- intermetallic ScMgPdAl [F-43m]: DFT-r2SCAN r2SCAN resistivity of a square wire of width 8 nm at room temperature 74.7 μΩ cm
- Li2InSn4 [P4/mbm]: DFT-r2SCAN r2SCAN resistivity of a square wire of width 8 nm at room temperature 21.5 μΩ cm
- LaBeSiH [P4/nmm]: DFT-r2SCAN r2SCAN resistivity of a square wire of width 8 nm at room temperature 107.1 μΩ cm
- LiPt2Be [Fm-3m]: DFT-r2SCAN r2SCAN resistivity of a square wire of width 8 nm at room temperature 14.1 μΩ cm
- MgPdAl [Cmcm]: DFT-r2SCAN r2SCAN resistivity of a square wire of width 8 nm at room temperature 18.5 μΩ cm
- MoGeSi [I4mm]: DFT-r2SCAN r2SCAN resistivity of a square wire of width 8 nm at room temperature 31.9 μΩ cm
- sodium strontium copper phosphide NaSrCu2P2 [P-3m1]: DFT-r2SCAN r2SCAN resistivity of a square wire of width 8 nm at room temperature 19.7 μΩ cm
- magnesium rhodium telluride MgRhTe [F-43m]: DFT-r2SCAN r2SCAN resistivity of a square wire of width 8 nm at room temperature 35.1 μΩ cm
- perovskite LiNiH3: DFT-r2SCAN r2SCAN resistivity of a square wire of width 8 nm at room temperature 8.2 μΩ cm
- lithium palladium fluoride LiPdF2 [R-3m]: DFT-r2SCAN r2SCAN resistivity of a square wire of width 8 nm at room temperature 12.8 μΩ cm
- NbSiP [P4/nmm]: DFT-r2SCAN r2SCAN resistivity of a square wire of width 8 nm at room temperature 89.7 μΩ cm
- calcium platinum silicide CaPtSi3 [I4mm]: DFT-r2SCAN r2SCAN resistivity of a square wire of width 8 nm at room temperature 38.9 μΩ cm
- SrRuPF [P4/nmm]: DFT-r2SCAN r2SCAN resistivity of a square wire of width 8 nm at room temperature 35.3 μΩ cm
- Ti2SiN [P63/mmc]: DFT-r2SCAN r2SCAN resistivity of a square wire of width 8 nm at room temperature 17.5 μΩ cm
- ScCuBe4 [Cmmm]: DFT-r2SCAN r2SCAN resistivity of a square wire of width 8 nm at room temperature 16.4 μΩ cm
- vanadium beryllium nitride V3BeN [Cmcm]: DFT-r2SCAN r2SCAN resistivity of a square wire of width 8 nm at room temperature 52.1 μΩ cm
- intermetallic LuBe5 [P6/mmm]: DFT-r2SCAN r2SCAN resistivity of a square wire of width 8 nm at room temperature 17.2 μΩ cm
- sodium calcium nitride NaCa3N [P3m1]: DFT-r2SCAN r2SCAN resistivity of a square wire of width 8 nm at room temperature 16.1 μΩ cm
- intermetallic ThZn4 [I4/mmm]: DFT-r2SCAN r2SCAN resistivity of a square wire of width 8 nm at room temperature 35.4 μΩ cm
- LaI (lanthanum monoiodide) [R-3m]: DFT-r2SCAN r2SCAN resistivity of a square wire of width 8 nm at room temperature 42.7 μΩ cm
- HfSiS [P4/nmm]: DFT-r2SCAN r2SCAN resistivity of a square wire of width 8 nm at room temperature 56.8 μΩ cm
- intermetallic LaNi2ZnAl4 [Immm]: DFT-r2SCAN r2SCAN resistivity of a square wire of width 8 nm at room temperature 27.2 μΩ cm
- AuCu3-type YbIn3: DFT-r2SCAN r2SCAN resistivity of a square wire of width 8 nm at room temperature 26.6 μΩ cm
- ThSnS [P4/nmm]: DFT-r2SCAN r2SCAN resistivity of a square wire of width 8 nm at room temperature 31.7 μΩ cm